Within r2SCAN meta-GGA, LaCoAsH in P4/nmm is found to have a maximum local magnetic moment of 1.23 Bohr magnetons, a net magnetization of 0.00 T, a magnitude of the spin polarization at the Fermi level of 0.00 % and an energy of the lowest non-ferromagnetic order relative to the ferromagnetic state of -7 meV per magnetic atom.
Within r2SCAN meta-GGA, Y$_{8}$FeNi$_{7}$Bi$_{8}$ in F-43m (remark: the magnetic order is undecided) is found to have a maximum local magnetic moment of 2.21 Bohr magnetons, a net magnetization of 0.04 T, a magnitude of the spin polarization at the Fermi level of 65 % and an energy of the lowest non-ferromagnetic order relative to the ferromagnetic state of -1 meV per magnetic atom.